1. clean (111) facet of Cu, (cyclopentadienyl)tris(dimethylamido)hafnium adsorbed on a full inhibitor layer of iodoethane (bound by EtI → C2H5* + I*; 2.7 per nm²), less one molecule per cell,, cell footprint 1.48 nm²: r2SCAN+rVV10 minimum C(molecule)–Cu(surface) distance 2.54 angstrom, precursor Hf height above the top non-hydrogen atom of the undisturbed layer 2.1 angstrom, net charge of the adsorbed molecule by Bader charge analysis 0.07 e